compound	space group	method	result
K₂OsI₆	P2₁/c, monoclinic	r2SCAN	density 4.79 g/cm³; energy above competing phases 52 meV/atom; cohesive energy 2.65 eV/atom
Mn₃Rh₃GaSi₂	P6̄2m, hexagonal	PBE	largest atomic moment 3.50 μB; magnetisation 1.02 T; size of the spin polarisation at Fermi level 4 %; lead of parallel spins over the best other order 0.0 meV per magnetic atom